DFT results

Within HSE06, GaCd2AgO4 (Pmn2_1) is found to have a calculated bandgap of 1.4 eV.
Mg2In2O5 (R3m) (+3% uniaxial strain along [0001]) was studied in PBEsol+D3(BJ), where its calculated bandgap equals 1.4 eV.
Within HSE06, stannite Ag2CdGeSe4 (I-42m) is found to have a calculated bandgap of 0.8 eV.
Within HSE06, In4AsSb3 (Amm2) is found to have a calculated bandgap of 0.0 eV.
Within HSE06, Ru2AlTi (C2/m) is found to have a calculated bandgap of 0.0 eV.
Within HSE06, NiLaSb2 (P4/nmm) (ε_biax = +0.5% in the (110) plane) is found to have a calculated bandgap of 0.0 eV.
GaZnCuIr (I-4m2) was studied in HSE06, where its calculated bandgap equals 0.0 eV.
Within HSE06, GaLuB2O6 (R-3) is found to have a calculated bandgap of 6.9 eV.
Sb2SO6 (C2/c) was studied in RS-DDH, where its calculated bandgap equals 5.2 eV.
Within BEEF-vdW, Sn2S3Te (P-3m1) (ε_biax = +1% in the (0001) plane) is found to have a calculated bandgap of 0.6 eV.
InTiHfN (P-3m1) was studied in PBEsol+DMFT, where its calculated bandgap equals 0.0 eV.
Mg3BN3 (P4/mmm) (-2.4% uniaxial strain parallel to [110]) was studied in HSE06, where its calculated bandgap equals 1.3 eV.